Simulation summary

formula & space group & case & functional & remark & specific surface energy [J m-2] \\
\hline
marcasite FeTe2 & Pnnm & (010) surface, 12.5 Å film & LDA & doubtful: it includes the strain energy of another functional's geometry & 1.2 \\